Computed values

glassy 91ZrO$_{2}$·9TiO$_{2}$
functional: r2SCAN+rVV10
remark: a learned potential made the glass
mass per unit volume: 5.379 g/cm3
Young's modulus (Y): 143 GPa
mean coordination of the cations: 6.46
average bond length d$_{avg}$: 2.114 Å
formation energy E$_{f}$: -3.63 eV atom⁻¹

glassy 55Al$_{2}$O$_{3}$·45SiO$_{2}$
functional: r2SCAN+rVV10
remark: a learned potential made the glass
mass per unit volume: 2.915 g/cm3
Young's modulus (Y): 122 GPa
mean coordination of the cations: 4.44
average bond length d$_{avg}$: 1.767 Å
formation energy E$_{f}$: -3.11 eV atom⁻¹

glassy Si$_{0.69}$Ca$_{0.31}$O$_{0.991}$N$_{0.466}$
functional: r2SCAN+rVV10
remark: a learned potential made the glass
mass per unit volume: 2.824 g/cm3
Young's modulus (Y): 107 GPa
mean coordination of the cations: 4.67
average bond length d$_{avg}$: 1.986 Å
formation energy E$_{f}$: -2.48 eV atom⁻¹

glassy 20.5Bi$_{2}$O$_{3}$·8.4TiO$_{2}$·71.1TeO$_{2}$
functional: r2SCAN+rVV10
remark: a learned potential made the glass
mass per unit volume: 6.486 g/cm3
Young's modulus (Y): 43.4 GPa
mean coordination of the cations: 4.66
average bond length d$_{avg}$: 2.111 Å
formation energy E$_{f}$: -1.36 eV atom⁻¹

melt-quenched amorphous Fe$_{70}$Nb$_{5}$B$_{25}$
functional: r2SCAN meta-GGA
remark: a learned potential made the glass
mass per unit volume: 7.368 g/cm3
CN_avg: 12.1
average bond length d$_{avg}$: 2.465 Å
formation energy E$_{f}$: -0.0120 eV atom⁻¹

glassy 77ZnO·23SiO$_{2}$
functional: r2SCAN+rVV10
remark: a learned potential made the glass
mass per unit volume: 4.613 g/cm3
Young's modulus (Y): 83.1 GPa
mean coordination of the cations: 4.11
average bond length d$_{avg}$: 1.903 Å
formation energy E$_{f}$: -1.99 eV atom⁻¹

glassy Ga$_{10}$Ge$_{8}$As$_{27}$S$_{55}$
functional: a learned potential
density (d): 3.195 g/cm3
atom density: 37.99 atoms/nm³
⟨CN⟩: 2.681

glassy Si$_{45}$Te$_{55}$
functional: r2SCAN+rVV10
remark: a learned potential made the glass
mass per unit volume: 4.163 g/cm3
Young's modulus (Y): 23.7 GPa
CN_avg: 2.90
average bond length d$_{avg}$: 2.499 Å
formation energy E$_{f}$: 0.0468 eV atom⁻¹

melt-quenched amorphous Ni$_{64}$Si$_{36}$
functional: r2SCAN meta-GGA
remark: a learned potential made the glass
mass per unit volume: 7.154 g/cm3
CN_avg: 11.8
average bond length d$_{avg}$: 2.481 Å
formation energy E$_{f}$: -0.417 eV atom⁻¹

melt-quenched amorphous Mo$_{40}$W$_{34}$Zr$_{26}$
functional: r2SCAN meta-GGA
remark: a learned potential made the glass
mass per unit volume: 11.50 g/cm3
CN_avg: 12.8
average bond length d$_{avg}$: 2.970 Å
formation energy E$_{f}$: 0.270 eV atom⁻¹

glassy 45.7B$_{2}$O$_{3}$·26.7Al$_{2}$O$_{3}$·27.6SiO$_{2}$
functional: r2SCAN+rVV10
remark: a learned potential made the glass
mass per unit volume: 2.276 g/cm3
Young's modulus (Y): 55.8 GPa
mean coordination of the cations: 3.57
average bond length d$_{avg}$: 1.568 Å
formation energy E$_{f}$: -2.78 eV atom⁻¹

glassy Ge$_{20}$As$_{8}$Se$_{72}$
functional: r2SCAN+rVV10
remark: a learned potential made the glass
mass per unit volume: 4.204 g/cm3
Young's modulus (Y): 13.9 GPa
CN_avg: 2.48
average bond length d$_{avg}$: 2.387 Å
formation energy E$_{f}$: -0.121 eV atom⁻¹

glassy 40.5TiO$_{2}$·19Nb$_{2}$O$_{5}$·36.8SiO$_{2}$·3.7Ta$_{2}$O$_{5}$
functional: r2SCAN+rVV10
remark: a learned potential made the glass
mass per unit volume: 3.669 g/cm3
Young's modulus (Y): 68.4 GPa
mean coordination of the cations: 4.92
average bond length d$_{avg}$: 1.843 Å
formation energy E$_{f}$: -3.01 eV atom⁻¹

glassy 89.5SiO$_{2}$·10.5Na$_{2}$O
functional: r2SCAN+rVV10
remark: a learned potential made the glass
mass per unit volume: 2.270 g/cm3
Young's modulus (Y): 57.7 GPa
mean coordination of the cations: 4.20
average bond length d$_{avg}$: 1.808 Å
formation energy E$_{f}$: -2.89 eV atom⁻¹

glassy Hf$_{0.75}$Zr$_{0.19}$Si$_{0.06}$O$_{0.878}$N$_{0.748}$
functional: r2SCAN+rVV10
remark: a learned potential made the glass
mass per unit volume: 8.855 g/cm3
Young's modulus (Y): 154 GPa
mean coordination of the cations: 5.89
average bond length d$_{avg}$: 2.125 Å
formation energy E$_{f}$: -2.70 eV atom⁻¹

glassy 75ZnO·25SiO$_{2}$
functional: r2SCAN+rVV10
remark: a learned potential made the glass
mass per unit volume: 4.585 g/cm3
Young's modulus (Y): 87.0 GPa
mean coordination of the cations: 4.17
average bond length d$_{avg}$: 1.899 Å
formation energy E$_{f}$: -2.03 eV atom⁻¹

glassy 57SnO$_{2}$·22ZnO·21SiO$_{2}$
functional: r2SCAN+rVV10
remark: a learned potential made the glass
mass per unit volume: 5.415 g/cm3
Young's modulus (Y): 108 GPa
mean coordination of the cations: 5.12
average bond length d$_{avg}$: 1.975 Å
formation energy E$_{f}$: -1.97 eV atom⁻¹

glassy Si$_{0.6}$Al$_{0.4}$O$_{0.919}$N$_{0.587}$
functional: r2SCAN+rVV10
remark: a learned potential made the glass
mass per unit volume: 2.889 g/cm3
Young's modulus (Y): 163 GPa
mean coordination of the cations: 4.15
average bond length d$_{avg}$: 1.753 Å
formation energy E$_{f}$: -2.23 eV atom⁻¹

amorphous Si11Te89 oxide
functional: r2SCAN+rVV10
remark: a learned potential made the glass
mass per unit volume: 5.257 g/cm3
Young's modulus (Y): 44.2 GPa
mean coordination of the cations: 4.09
average bond length d$_{avg}$: 1.938 Å
formation energy E$_{f}$: -1.28 eV atom⁻¹

amorphous Zn65In20Ga15 oxide
functional: r2SCAN+rVV10
remark: a learned potential made the glass
mass per unit volume: 5.871 g/cm3
Young's modulus (Y): 95.4 GPa
mean coordination of the cations: 4.52
average bond length d$_{avg}$: 2.014 Å
formation energy E$_{f}$: -1.67 eV atom⁻¹

glassy Ge$_{29}$As$_{40}$Te$_{31}$
functional: r2SCAN+rVV10
remark: a learned potential made the glass
mass per unit volume: 5.224 g/cm3
Young's modulus (Y): 30.7 GPa
CN_avg: 3.00
average bond length d$_{avg}$: 2.559 Å
formation energy E$_{f}$: 0.0873 eV atom⁻¹

glassy 81HfO$_{2}$·19TiO$_{2}$
functional: r2SCAN+rVV10
remark: a learned potential made the glass
mass per unit volume: 8.480 g/cm3
Young's modulus (Y): 141 GPa
mean coordination of the cations: 6.22
average bond length d$_{avg}$: 2.072 Å
formation energy E$_{f}$: -3.65 eV atom⁻¹

glassy 75SnO$_{2}$·19Ga$_{2}$O$_{3}$·6ZnO
functional: r2SCAN+rVV10
remark: a learned potential made the glass
mass per unit volume: 6.266 g/cm3
Young's modulus (Y): 134 GPa
mean coordination of the cations: 5.49
average bond length d$_{avg}$: 2.022 Å
formation energy E$_{f}$: -1.81 eV atom⁻¹

glassy AlO$_{0.766}$N$_{0.49}$
functional: r2SCAN+rVV10
remark: a learned potential made the glass
mass per unit volume: 3.056 g/cm3
Young's modulus (Y): 186 GPa
mean coordination of the cations: 4.20
average bond length d$_{avg}$: 1.839 Å
formation energy E$_{f}$: -2.43 eV atom⁻¹